Computed values

According to AM05, substitutional Zn on the Si site in HfCu₂Si₂ (I4/mmm) (1 out of 10) (remark: doubtful: it includes the strain energy of another functional's geometry) has a substitutional energy of 0.1 eV. According to AM05, substitutional Au on the Al site in cubic AlSb (1 out of 27) (remark: doubtful: it includes the strain energy of another functional's geometry) has a substitutional energy of 1.1 eV. According to SevenNet-l3i5 (machine-learned potential), As substituting for Se in YAgSSe (P21) (1 in 8) has a substitutional energy of 1.7 eV. At the PBEsol level, substitutional Ga on the Hg site (site 1 of 2) in AgHg₂BSe₄ (I4̄) (1 out of 8) (remark: doubtful) shows a substitutional energy of -0.4 eV.